Simulation summary

Formula & Space group & System & Functional & Remark & Result \\
\hline
Bi$_2$GeMnS$_6$ & R3 & neutral Mn on the Bi site (site 2 of 2), 30-atom supercell, referenced to the pure elements & AM05 & not the ground state; doubtful: it includes the strain energy of another functional's geometry & formation energy 1.00 eV \\
GaNO$_2$Zn$_2$ & Cmc2$_1$ & Pb substituting for Ga, 1 out of 6 & PBEsol & - & substitution energy E$_{sub}$ 3.63 eV \\